Simulation summary

Formula	Symmetry	System	Method	Result
wurtzite silicon carbide	-	at 1.5 GPa	PBEsol	relative change in volume ΔV/V0 -0.660 %
NaLiH2	#123	-	PBEsol	volumetric mass density 1.195 g/cm³; average nearest-neighbor distance 2.225 angstrom; avg. distance from Li to its 6 NNs 2.230 angstrom; avg. distance from Na to its 6 NNs 2.230 angstrom